Cr at the Σ11 (113)[11̄0] symmetric tilt grain boundary of fcc Ir (most stable site, one solute atom per 0.86 nm²) was studied in r2SCAN, where its d_min(Cr-Ir) at the Cr solute equals 2.64 Å, its Bader charge of solute Cr equals 1.13 e, its local magnetic moment of the Cr solute from Hirshfeld analysis equals 2.19 Bohr magnetons and its Voronoi polyhedral volume of the Cr solute atom equals 13.8 Å³.